According to r2SCAN+rVV10, a free-standing (011) film of 8 cation layers cut from polar orthorhombic (Pca21) HfO2 (polar axis c, at -1.5% biaxial strain, with 1 × (OH⁻ added on the positive face and H⁺ added on the negative face) per 36 Å² cell) (remark: not checked against measurements) has a separation of cation layers 1 and 2 (layer 1 at the face with positive polarization charge) of 1.421 angstrom, a separation of cation layers 2 and 3 (layer 1 at the face with positive polarization charge) of 1.982 angstrom, a separation of cation layers 3 and 4 (layer 1 at the face with positive polarization charge) of 1.753 angstrom, a separation of cation layers 4 and 5 (layer 1 at the face with positive polarization charge) of 1.838 angstrom, a separation of cation layers 5 and 6 (layer 1 at the face with positive polarization charge) of 1.770 angstrom and a separation of cation layers 6 and 7 (layer 1 at the face with positive polarization charge) of 1.873 angstrom. At the r2SCAN+rVV10 level, a free-standing (010) film of 6 cation layers cut from monoclinic (P21/c) Hf0.5Zr0.5O2 (Hf and Zr in alternate planes, 1×2 cell, bare) (remark: not checked against measurements) shows an out-of-plane distance between metal-ion layers 1 and 2, numbered from each free surface and averaged over the two of 2.396 angstrom, an out-of-plane distance between metal-ion layers 2 and 3, numbered from each free surface and averaged over the two of 2.655 angstrom and an out-of-plane distance between metal-ion layers 3 and 4, numbered from each free surface and averaged over the two of 2.585 angstrom. According to r2SCAN+rVV10, a polar o-phase (Pca21) ZrO₂ (100) film with 6 layers of metal ions and vacuum on both sides (polar axis c, with 1 × (3 O replaced by 2 N) on each face per 26 Å² cell) (remark: not checked against measurements) has a distance between cation planes 1 and 2, counting from the side with the higher vacuum potential of 2.450 angstrom, a distance between cation planes 2 and 3, counting from the side with the higher vacuum potential of 2.612 angstrom, a distance between cation planes 3 and 4, counting from the side with the higher vacuum potential of 2.634 angstrom, a distance between cation planes 4 and 5, counting from the side with the higher vacuum potential of 2.613 angstrom and a distance between cation planes 5 and 6, counting from the side with the higher vacuum potential of 2.447 angstrom.